A Fe_{Zr} center in ZrSi2 in No. 63 was studied in PBEsol on r2SCAN geometries (remark: not checked against measurements; may not be converged with the cell's size), where its dissolution energy of Fe with elemental bulk Fe and Zr as reference states equals 3.29 eV.
Ru2Al3 in No. 139 (structure type Os2Al3, shear plane (010), shear direction [100], other σij = 0) was studied in GGA-PBEsol, where its τ_true(γ = 21%) equals 22.2 GPa.
Within HSE06 ΔSCF on r2SCAN geometries, the nearest metal to an H on metal at interstitial H (charge -1) in amorphous InGaZnO4 with a low mass density of 5.53 g cm⁻³ (remark: not checked against measurements; a learned potential made the glass; most sites include a lasting rearrangement of the glass; most sites probably have a lower form) is found to have a Ga 2p ΔBE spread (1σ over the 8 selected sites that are Ga) of 0.21 eV.
Within r2SCAN meta-GGA, a Cl_{O} center in monoclinic ZrO2 (charge +1, at a 3-fold site of O, C1 symmetry, atom: the defect's Cl, with 3 Zr and 9 O as neighbours) is found to have a single-atom spring constant k_max along the stiffest direction with all other atoms clamped of 24.5 eV/Å², a self-force constant along the middle principal axis with the rest of the lattice frozen of 9.83 eV/Å² and a lowest eigenvalue of the single-atom Hessian (all other atoms frozen) of 4.75 eV/Å².
Within r2SCAN meta-GGA, an O atom (bonded to 3 Ga; 3.02 Å from the defect) at interstitial H (charge -1; as H on metal; nearest metals Ga at 1.7 Å, In at 1.9 Å, In at 2.4 Å, Ga at 2.9 Å and Ga at 3.4 Å) in non-crystalline In-Ga oxide of metal composition In:Ga = 1:2 (remark: such values missed their lab check; a learned potential made the glass; usually not the lowest form at this charge) is found to have a C_Q(¹⁷O) of 5.92 MHz and a quadrupolar asymmetry of 0.43.
Within r2SCAN meta-GGA, Nb migration in bulk Ir (remark: this method missed its lab check) is found to have an excess energy of Nb on a substitutional site over the most favorable Nb configuration there of 0.00 eV and a ΔE(Nb_Ir–V_Ir) vs. the lowest-energy Nb configuration there of 1.54 eV.
Within rev-vdW-DF2, the reaction Ni(tmeda)Cl2* → Ni(CH3N(CH2)CH2CH2N(CH3)CH3)Cl2* + H* on Ni/Si-terminated NiSi(111) precovered with 3.9 I per nm² (1.54 nm² cell, tmeda: tetramethylethylenediamine) (remark: this method missed its lab check on clean surfaces' barriers; the barrier may be too high, as the path starts above the reactants' lowest state; the barrier may be too low, as DFT didn't follow the whole path; it binds differently on the clean surface) is found to have a ΔETS relative to the clean surface (gas-phase reference for both) of 0.86 eV.
Within r2SCAN meta-GGA, Mo at the coincidence interface of Cu(111) with N-terminated WC-type TaN(0001) (substituting on the most compressed Cu site, one solute atom per 0.66 nm², matched at 4:3 surface cells, rotated by 30°, TaN strained by -0.6% and -0.6%) (remark: not checked against measurements; an idealized interface, with no sites tried inside the TaN; the two sides sheared, so it depends on the coverage) is found to have a segregation energy ΔE_seg from a bulk Cu substitutional site (negative if bound) of 0.14 eV.
A Cl atom (bonded to Cl) of intact adsorbed Cl2 on hydroxylated wurtzite ZnO(0001) (5.6 bridging OH/nm²) (surface coverage 0.92 nm⁻²) was studied in HSE06 ΔSCF on r2SCAN+rVV10 geometries (remark: not checked against measurements; the slab has an unscreened polarization field; partly dissociated, with a bond stretched by over 18%; at best metastable, as a reacted form is lower; a bond of the surface opens; less sure, as electrons probably drifted into a level that the hole pulls down), where its Cl 2p3/2 binding energy shift relative to Cl bonded to Cl in gas-phase Cl2 equals -6.01 eV.
Within one-shot HSE06 on r2SCAN+rVV10 orbitals and geometries, an unsupported 10-cation-layer slab model of the rutile (P42/mnm) GeO2 (001) surface (2 by 2 cell, each surface having taken up 4 H2O for every 78 Å²) (remark: this method missed its lab check; sensitive to the arrangement of H; the k-mesh can miss a band edge) is found to have a mean bulk-based ionization potential (IP) of the top and bottom surfaces of 7.27 eV.
Within harmonic transition-state theory on rev-vdW-DF2, the reaction Ru(PhEt)* + O* → Ru* + cyclo[C(CH2CH3)CH(O)CHCHCHCH]* on Ru(10-11) (PhEt: ethylbenzene) (remark: this method missed its lab check on barriers; the saddle is only one stage's, and another may be higher; DFT didn't follow the whole path) is found to have a log10 of the forward rate constant in site⁻¹ s⁻¹ at 200 °C and unit coverages of -12.6, a log10 of the forward rate constant in site⁻¹ s⁻¹ at 300 °C and unit coverages of -8.3, a log10 of the forward rate constant in site⁻¹ s⁻¹ at 400 °C and unit coverages of -5.2 and a log10 of the reverse rate constant in s⁻¹ at 300 °C, per site at unit coverages of -0.6.
A F_{i} center in zircon-type ZrSiO4 was studied in r2SCAN meta-GGA (remark: this charge state isn't settled), where its fluorine Bader net charge at a total defect charge of +2 equals -0.87 e.